| compound | case | functional | remark | result |
|---|---|---|---|---|
| amorphous In-Ga-Zn-O (In:Ga:Zn = 5:1:6) | In atom (neighbours O at 2.09, 2.10 and 2.13 Å; nearest metal Zn at 3.06 Å; 2.38 Å from the defect) with the most spin in its sphere at an O vacancy holding two H (charge +1; as one H on metal and a hydroxyl; the missing O was bonded to 2 In and 1 Ga; nearest metals Ga at 1.9 Å, In at 2.4 Å, In at 2.5 Å, Zn at 3.2 Å and Zn at 3.7 Å) | DFT-r2SCAN | a learned potential made the glass; this form is never the stable one in HSE06 | local s spin magnetization inside the PAW sphere 0.204 electrons; np↑ − np↓ within the atomic PAW sphere 0.111 electrons; spin-up minus spin-down d occupation in the atom's PAW sphere -0.007 electrons |
| amorphous In-Ga-Zn-O (In:Ga:Zn = 4:1:1) | O atom (neighbours In at 2.11 Å (which has 4 O), In at 2.14 Å (5 O), In at 2.29 Å (6 O), In at 2.37 Å (6 O); 2.54 Å from the defect) at an O vacancy (charge +1; the missing O was bonded to 4 In; nearest metals In at 2.2 Å, In at 2.3 Å, In at 2.5 Å, In at 2.7 Å and Ga at 3.3 Å) | HSE06 on r2SCAN geometries | a learned potential made the glass; it may ionize in a larger cell; this form is never the stable one in HSE06 | local s spin magnetization inside the PAW sphere 0.008 electrons; np↑ − np↓ within the atomic PAW sphere 0.045 electrons |
| amorphous In-Ga-Zn oxide (In:Ga:Zn = 2:1:1) | In atom (neighbours O at 2.12, 2.16, 2.20, 2.22, 2.23 and 2.30 Å; nearest metal Zn at 2.89 Å; 4.72 Å from the defect) at an O vacancy (charge +1; the missing O was bonded to 1 In, 2 Ga and 1 Zn; nearest metals Ga at 1.8 Å, Ga at 1.9 Å, In at 2.2 Å, Zn at 2.2 Å and In at 3.7 Å) | LAK on r2SCAN geometries | a learned potential made the glass; this form is never the stable one in HSE06 | local s spin magnetization inside the PAW sphere 0.002 electrons; np↑ − np↓ within the atomic PAW sphere 0.001 electrons; spin-up minus spin-down d occupation in the atom's PAW sphere 0.000 electrons |
| InGaZnO₄ in a low-density amorphous state at 5.53 g/cm³ | O atom (neighbours Ga at 1.85 Å (which has 5 O), Zn at 1.97 Å (5 O), Zn at 1.98 Å (5 O); 2.31 Å from the defect) with the most spin in its sphere at interstitial H (charge 0; as H on metal; nearest metals Zn at 1.8 Å, Zn at 1.8 Å, Zn at 2.8 Å, Ga at 3.1 Å and Ga at 3.1 Å) | LAK on r2SCAN geometries | a learned potential made the glass; the structure isn't a minimum in HSE06; this form is never the stable one in HSE06 | local s spin magnetization inside the PAW sphere 0.006 electrons; np↑ − np↓ within the atomic PAW sphere 0.209 electrons |